Simulation summary

Formula & Space group & Functional & Remark & ΔH_mix relative to PdNb2Se6 (C2/m) and PdNb2Te6 (C2/m) [meV/atom] \\
\hline
PdNb2TeSe5 & Cm, no. 8 & PET-OMat-S (machine-learned potential) & doubtful: it includes the strain energy of another functional's geometry & -4.031 \\